hybrid DFT (HSE06) gives a single P atom adsorbed on a suspended h-BN monolayer (remark: such sites, shapes and spins missed their lab check) a total spin magnetisation (q = +1) of 2 Bohr magnetons, a nearest-neighbour P–N distance in charge state +1 of 1.84 angstrom, a net atomic charge of P from Bader analysis, charge state +1 of 0.71 e, a total spin magnetisation (q = 0) of 3 Bohr magnetons, a total spin magnetisation (q = -1) of 0.0 Bohr magnetons and a nearest-neighbour P–N distance in charge state -1 of 1.92 angstrom.
B2GP-PLYP-D3(BJ)//ωB97X-D3(BJ) gives the gas-phase dissociative electron attachment e⁻ + GaMe2(tBu) → GaMe2⁻ + tBu (remark: not checked against measurements) a thermochemical reaction threshold ΔE(0 K) of 1.81 eV.